crystal, system, functional, remark, segregation energy from a substitutional site in bulk TiSi2 (negative if bound) (most stable site) [eV]
W-for-Ti substitutional defect at the coincidence heterointerface between C54 TiSi₂(001) and two stacked graphene sheets, "area per solute 0.59 nm², surface cells matched 1:4, θ = 0.1°, ε_graphene = -2.8% and -3.4%, a < b < c convention", r2SCAN+rVV10, "not checked against measurements; an idealized interface, with no sites tried inside the graphene", 0.18
Mo substituting for Ti at the (131) twin boundary in C54 TiSi2, "one solute atom per 0.73 nm², with a the shortest axis and c the longest", RPBE, not checked against measurements, 0.07